amorphous SiO2 with 4.1 OH/nm², reaction [C5H13O2Si]* + Mo(cht)(CO)3 → [C5H13O2Si]Mo(cht)(CO)2* + CO (Mo(cht)(CO)3 = tricarbonyl(cycloheptatriene)molybdenum) at a full inhibitor layer of trimethoxy(propyl)silane (bound by Si(nPr)(OMe)3 + H* → SiC5H13O2* + CH4O; 2.8 per nm²), 10 Pa gas pressure, 1.45 nm² cell; transition-state theory on rev-vdW-DF2//r2SCAN+rVV10 (remark: not checked against measurements; an unconfirmed saddle; one patch of a glass that a learned potential made; the slab has a lower form; with estimated vibrations); Arrhenius Ea of the reaction from the adsorbed state at 250 °C: 1.91 eV; base-10 logarithm of the unimolecular rate constant from the adsorbed state in s⁻¹ at 250 °C: -5.8; log10 of the back-reaction rate constant in s⁻¹ at 250 °C: 11.8; base-10 logarithm of the reactive sticking coefficient, 250 °C: -19.5
amorphous HfO2 with 6.7 OH/nm², reaction O-H* + HfI4 → O-HfI3* + HI at a full inhibitor layer of acetylacetone (enol) (bound by Hacac + OH* → C5H7O2* + H2O; 3.3 per nm²), 10 Pa gas pressure, 1.19 nm² cell; transition-state theory on optB88-vdW//r2SCAN+rVV10 (remark: not checked against measurements; a surface atom is drawn up, over an unknown barrier; an unconfirmed saddle; one patch of a glass that a learned potential made; with estimated vibrations); Arrhenius Ea of the reaction from the adsorbed state at 250 °C: 1.03 eV; base-10 logarithm of the unimolecular rate constant from the adsorbed state in s⁻¹ at 250 °C: 2.5; log10 of the back-reaction rate constant in s⁻¹ at 250 °C: 6.5; base-10 logarithm of the reactive sticking coefficient, 250 °C: -9.3
amorphous Si3N4 with 4.3 NH2 and 4.3 NH per nm², reaction N-H* + Ru(EtCp)2 → N-Ru(EtCp)* + EtCpH (Ru(EtCp)2 = bis(ethylcyclopentadienyl)ruthenium) at a full inhibitor layer of methanesulfonic acid (bound by MeSO3H + NH2* → CH3SO3* + NH3; 3.4 per nm²), 1.16 nm² cell, gas at 10 Pa; transition-state theory on rev-vdW-DF2//r2SCAN+rVV10 (remark: not checked against measurements; a higher saddle may lie on the way; its edge-sharing tetrahedra may be unusually reactive; one patch of a glass that a learned potential made; the slab has a lower form; with estimated vibrations); Arrhenius Ea of the reaction from the adsorbed state at 250 °C: 4.34 eV; base-10 logarithm of the unimolecular rate constant from the adsorbed state in s⁻¹ at 250 °C: -28.9; log10 of the back-reaction rate constant in s⁻¹ at 250 °C: 5.6; base-10 logarithm of the reactive sticking coefficient, 250 °C: -41.6
bare W(110), reaction HfCp(NMe2)3 → C11H22HfN3* + H* (by C-H scission; HfCp(NMe2)3 = (cyclopentadienyl)tris(dimethylamido)hafnium) at a full inhibitor layer of aniline (bound by aniline → C6H6N* + ½ H2; 2.0 per nm²), 1.48 nm² cell, gas at 10 Pa; transition-state theory on optB88-vdW//r2SCAN+rVV10 (remark: not checked against measurements; its electronic state is in doubt; with estimated vibrations); Arrhenius Ea of the reaction from the adsorbed state at 250 °C: 0.59 eV; base-10 logarithm of the unimolecular rate constant from the adsorbed state in s⁻¹ at 250 °C: 2.5
Ru (0001), bare, reaction HfCl4 → HfCl3* + Cl* at a full inhibitor layer of aniline (bound by aniline → C6H6N* + ½ H2; 1.9 per nm²), less one molecule per cell,, 10 Pa gas pressure, 1.57 nm² cell; transition-state theory on optB88-vdW//r2SCAN+rVV10 (remark: not checked against measurements; with estimated vibrations); Arrhenius Ea of the reaction from the adsorbed state at 250 °C: 0.58 eV; base-10 logarithm of the unimolecular rate constant from the adsorbed state in s⁻¹ at 250 °C: 7.5; log10 of the back-reaction rate constant in s⁻¹ at 250 °C: 11.6; log10 of the forward rate per site in s⁻¹ at 250 °C, ignoring the reverse reaction: 4.1
amorphous Al2O3 with 7.2 OH/nm², reaction O-H* + MoO2Cl2 → O-MoO2Cl* + HCl at a full inhibitor layer of hexafluoroacetylacetone (enol) (bound by Hhfac + OH* → C5HO2F6* + H2O; 2.7 per nm²), 10 Pa gas pressure, 1.11 nm² cell; transition-state theory on ωB97M-V//r2SCAN+rVV10 (remark: not checked against measurements; one patch of a glass that a learned potential made; the slab has a lower form; with estimated vibrations); Arrhenius Ea of the reaction from the adsorbed state at 400 °C: 1.03 eV; base-10 logarithm of the unimolecular rate constant from the adsorbed state in s⁻¹ at 400 °C: 3.9; log10 of the back-reaction rate constant in s⁻¹ at 400 °C: 8.2; base-10 logarithm of the reactive sticking coefficient, 400 °C: -10.1
bare TiN(100), reaction [C4H9O3P]H* + Hf(NMe2)4 → [C4H9O3P]Hf(NMe2)3* + HNMe2 (Hf(NMe2)4 = tetrakis(dimethylamido)hafnium) at a full inhibitor layer of butylphosphonic acid (bound by BuPO3H2 → PC4H10O3* + ½ H2; 5.6 per nm²), 1.78 nm² cell, gas at 10 Pa; transition-state theory on optB88-vdW//r2SCAN+rVV10 (remark: not checked against measurements; from a constrained structure, not a true saddle; its electronic state is in doubt; with estimated vibrations); Arrhenius Ea of the reaction from the adsorbed state at 250 °C: 6.80 eV; base-10 logarithm of the unimolecular rate constant from the adsorbed state in s⁻¹ at 250 °C: -57.7